Calculated properties

transition-state theory on r2SCAN+rVV10 (no better than guessing on published processes) gives the initial uptake of HfCl4 after the inhibitor bis(dimethylamino)dimethylsilane (100 Pa; a layer with a one-molecule gap in each cell wherever it stays) on bare Cu(111) vs. a-HfO₂ (6.7 OH/nm²) (precursor at 10 Pa) (remark: this method missed its lab check on sticking probabilities; first steps on ideal surfaces, not a film's selectivity; one patch of a glass that a learned potential made; the limits are for a further step that takes 1 s or no time; this approach missed its lab check on selectivity; uptake on HfO2 may be too high) a lower limit of log10 of the uptake rate on Cu(111) over that on HfO2 (150 °C) of -3.0, a lower limit of log10 of the uptake rate on Cu(111) over that on HfO2 (250 °C) of -5.5, a lower limit of log10 of the uptake rate on Cu(111) over that on HfO2 (350 °C) of -7.2, a upper limit of log10 of the uptake rate on Cu(111) over that on HfO2 (150 °C) of 0.0, a upper limit of log10 of the uptake rate on Cu(111) over that on HfO2 (250 °C) of 0.0 and a upper limit of log10 of the uptake rate on Cu(111) over that on HfO2 (350 °C) of 0.0.